Computed values

r2SCAN gives a neutral Rh-on-Co antisite in Ti4RhCo (space group P4/mmm) (24-atom cell) (remark: doubtful) a net spin moment of the cell of 1.639 μB and a largest spin moment on one atom of 1.246 μB.
PBEsol+SOC predicts that neutral V_H in kieserite-type H2NiSeO5 (36-atom cell) has a net spin moment of the cell of 6.995 μB, a largest spin moment on one atom of 1.565 μB and a largest orbital moment on one atom, in size of 0.147 μB.
TM predicts that Bi_Se in β-gallium selenide (space group P63/mmc, #194) (1 in 16) (remark: doubtful) has a net spin moment of the cell of 0.385 μB and a largest spin moment on one atom of 0.097 μB.
PBEsol gives a neutral Ga interstitial in CsSnGaF6 (space group P1) (27-atom cell) a net spin moment of the cell of 1 μB and a largest spin moment on one atom of 0.104 μB.
PBEsol gives neutral Ga_Sn in Fe3GaSn2 intermetallic (space group P6/mmm, #191) (36-atom cell) (remark: doubtful) a net spin moment of the cell of 0.002 μB and a largest spin moment on one atom of 1.972 μB.
PBEsol gives Ga substituting for Hg in CsRbCdHgSb2 (space group P3m1) (1 in 4) (remark: doubtful: the moment doesn't fit the electron count, so bands are partly filled on this k-mesh) a net spin moment of the cell of 0.550 μB and a largest spin moment on one atom of 0.073 μB.
r2SCAN+rVV10 gives Mn_Li in BaLiBO3 (space group P21/c, #14) (1 in 4) a net spin moment of the cell of 4 μB and a largest spin moment on one atom of 3.764 μB.
r2SCAN predicts that Mn_V in tetragonal scheelite bismuth vanadate (1 in 4) has a net spin moment of the cell of 2 μB and a largest spin moment on one atom of 1.567 μB.
r2SCAN+D3(BJ) predicts that C substituting for N in Zn4P6N12Se (space group I-43m) (1 in 24) has a net spin moment of the cell of 1 μB and a largest spin moment on one atom of 0.440 μB.
BEEF-vdW predicts that Ta_Fe in rhombohedral bismuth ferrite (1 in 6) (remark: doubtful: the moment doesn't fit the electron count, so bands are partly filled on this k-mesh) has a net spin moment of the cell of 3.788 μB and a largest spin moment on one atom of 3.697 μB.
r2SCAN gives neutral V_Bi in cadmium aluminum bismuth oxide Cd2AlBiO6 (space group R3, #146) (40-atom cell) a net spin moment of the cell of 5 μB and a largest spin moment on one atom of 0.675 μB.
TASK gives I_Te in francium rubidium telluride FrRb3Te2 (space group P-4m2, #115) (1 in 8) (remark: doubtful) a net spin moment of the cell of 0.996 μB.
r2SCAN predicts that I_Te (site 2 of 6) in CsSiTe3 (space group Cc, #9) (1 in 24) has a net spin moment of the cell of 1 μB and a largest spin moment on one atom of 0.241 μB.
PBEsol predicts that Cl_S (next to 2 Cu) in cesium copper bismuth sulfide CsCuBi2S4 (space group Cmcm, #63) (12.5% Cl) (remark: doubtful) has a net spin moment of the cell of 0.062 μB and a largest spin moment on one atom of 0.012 μB.
r2SCAN predicts that In substituting for Pt (next to 6 Se) in a sheet of Pt2SSe3 (1 in 12) (remark: doubtful: the moment doesn't fit the electron count, so bands are partly filled on this k-mesh) has a net spin moment of the cell of 0.897 μB and a largest spin moment on one atom of 0.105 μB.
PBEsol gives In_Zn (site 1 of 3) in cadmium mercury zinc sulfide Cd2HgZn3S6 (space group P3m1, #156) (1 in 12) (remark: doubtful: the moment doesn't fit the electron count, so bands are partly filled on this k-mesh) a net spin moment of the cell of 0.555 μB and a largest spin moment on one atom of 0.071 μB.
r2SCAN predicts that Nb substituting for Te in Ba2CuTeO6 (space group I4/mmm) (1 in 4) has a net spin moment of the cell of 5 μB and a largest spin moment on one atom of 0.810 μB.
r2SCAN+rVV10 predicts that neutral V_Cl in Mn2SCl2 (space group C2/m, #12) (30-atom cell) (remark: doubtful) has a net spin moment of the cell of 0.284 μB and a largest spin moment on one atom of 4.441 μB.
rVV10 gives a neutral Mo-on-Te antisite (site 3 of 4) in MoVTe4 (space group P-3m1) (36-atom cell) a net spin moment of the cell of 3.988 μB and a largest spin moment on one atom of 1.011 μB.
r2SCAN gives P_O (3-fold site) in β-cobalt sulfate (1 in 32) (remark: not the ground state) a net spin moment of the cell of 21 μB and a largest spin moment on one atom of 2.650 μB.
PBEsol predicts that Mg_Si in hexagonal chromium disilicide (1 in 18) (remark: doubtful: the moment doesn't fit the electron count, so bands are partly filled on this k-mesh) has a net spin moment of the cell of 0.637 μB and a largest spin moment on one atom of 0.123 μB.
PBEsol gives Se_Al in monoclinic aluminum niobate (space group C2/m, #12) (1 in 6) a net spin moment of the cell of 1 μB and a largest spin moment on one atom of 0.156 μB.
r2SCAN gives neutral V_In (site 2 of 8) in ordered InP0.625As0.375 (space group P3m1, #156) (48-atom cell) (remark: doubtful) a net spin moment of the cell of 1.099 μB.
HSE06 predicts that a neutral V vacancy in Hf3Zr2VN6 (space group P4mm) (48-atom cell) (remark: not the ground state) has a net spin moment of the cell of 5.611 μB and a largest spin moment on one atom of 2.018 μB.
LDA predicts that neutral V_Al (next to 1 As and 3 P) in AlGa2PAs2 (space group P3m1, #156) (48-atom cell) (remark: doubtful) has a net spin moment of the cell of 0.401 μB and a largest spin moment on one atom of 0.038 μB.
PBEsol predicts that Li_Mg in scandium gallium magnesium oxide ScGaMgO4 (space group R3m, #160) (1 in 4) (remark: doubtful: the moment doesn't fit the electron count, so bands are partly filled on this k-mesh) has a net spin moment of the cell of 0.895 μB and a largest spin moment on one atom of 0.111 μB.
PBEsol gives a neutral H vacancy (site 2 of 3) in Rb4KH5 (space group R-3m) (40-atom cell) a net spin moment of the cell of 1 μB and a largest spin moment on one atom of 0.019 μB.
PBEsol predicts that neutral F_i in ZrHf2GeO8 (space group I-42m, #121) (24-atom cell) has a net spin moment of the cell of 0.905 μB and a largest spin moment on one atom of 0.091 μB.
r2SCAN predicts that Hf_Sc in ScCo intermetallic (space group Pm-3m, #221) (1 in 16) (remark: doubtful: the moment doesn't fit the electron count, so bands are partly filled on this k-mesh) has a net spin moment of the cell of 4.112 μB and a largest spin moment on one atom of 1.028 μB.
HSE06 gives Sc substituting for Sr in tetragonal SrHfO3 (space group I4/mcm) (1 in 6) a net spin moment of the cell of 1 μB and a largest spin moment on one atom of 0.721 μB.
PBEsol predicts that neutral V_O (site 2 of 2) in RbC3O3 (rubidium rhodizonate) (space group C2/m, #12) (28-atom cell) has a net spin moment of the cell of 2 μB, a largest spin moment on one atom of 0.491 μB and a median energy of the optical transitions of 1.923 eV.
r2SCAN+rVV10 predicts that N_O (site 1 of 3) in WO3 (tungsten trioxide) (space group Pbcm, #57) (1 in 24) has a net spin moment of the cell of 1 μB and a largest spin moment on one atom of 0.638 μB.